Calculated properties

r²SCAN+U gives KPbFe2O3F3 [Pc] an average volume per atom of 13.0 A^3/atom. r²SCAN+rVV10 gives La5Sn3 [P6_3/mcm] a formation energy of -0.84 eV atom⁻¹. r²SCAN+U gives cubic perovskite calcium manganate a largest atom-resolved magnetic moment of 2.45 μB, a J_s of 0.00 T and a FM stabilisation energy against the most favourable competing order of -92 meV per magnetic atom. Measurements on CaMnO3 (orthorhombic perovskite, Pnma) find an ordered moment of 2.75 μB (for Mn). r²SCAN+U gives NaV4O10 [Pna2_1] (remark: the magnetic order is undecided) a net magnetic moment μ of 0.07 μB per atom.